First-principles data

K₂NaO₄Pa [P2/m, No. 10] by HSE06 -> calculated bandgap energy 5.04 eV
Mg₄RhSn₂ [Cmmm, No. 65] by r²SCAN -> atomic volume 21.0 A^3/atom
Ag₂GaMg₃ [P4/mmm, No. 123] by r²SCAN -> average Bader volume per Mg atom 6.4 Å³, average Bader volume per Ag atom 30.0 Å³, average Bader volume per Ga atom 30.0 Å³
Ni₆S₅ [Cmc2₁, No. 36] by HSE06 -> calculated E_g^dir 0.60 eV
Ca₈Mg₂Rh [C2/m, No. 12] by r²SCAN -> g(E_F) 0.85 per eV per atom
Co₂MgNb₂ [P4/mbm, No. 127] by r²SCAN -> ΔE_f -0.01 eV atom⁻¹
Ga₆LaNi₄ [P-6m2, No. 187] by r²SCAN -> width of the hyperbolic region 0.00 eV, average interband ε₂ between 800 and 2500 nm 45
Ge₃In₂O₁₂Sr₃ garnet by r²SCAN -> ΔE_f -2.38 eV atom⁻¹